Simulation summary

| formula | symmetry | system | functional | remark | specific surface energy [J/m²] | lab value |
|---|---|---|---|---|---|---|
| InGa$_2$B$_2$P$_5$ | I$\bar{4}$m2 | (100) face, slab thickness = 7.2 Å | GGA-PBEsol | - | 0.82 | - |
| La$_2$CuSi | P4/mmm | (110) face, slab thickness = 10.3 Å | GGA-PBE | - | 0.70 | - |
| wurtzite cadmium telluride | P6$_3$mc | (10$\bar{1}$0) face, slab thickness = 12.1 Å | SevenNet-l3i5 (machine-learned potential) | - | 0.17 | - |
| bct indium | - | (100) face, slab thickness = 13.4 Å | GGA-PBEsol | - | 0.51 | In (I4/mmm): mean surface energy = 0.63 J/m² (generally measured just below melting point) |
| Nb$_2$CN | P4/mmm | (110) face, slab thickness = 8.8 Å | LDA | doubtful: it includes the strain energy of another functional's geometry | 1.80 | - |
| Cd$_5$STe$_4$ | R3m | (11$\bar{2}$0) face, slab thickness = 9.2 Å | PET-MAD-S 1.6 (machine-learned potential) | - | 0.25 | - |
| rock-salt hafnium carbide | - | (001) face, slab thickness = 9.3 Å | r2SCAN+SOC | - | 1.90 | HfC (phase not stated): mean surface energy = 1.825 J/m² (1773 K, multiphase equilibrium) |
| B1 sodium iodide | - | (110) face, slab thickness = 4.5 Å | r²SCAN | - | 0.20 | - |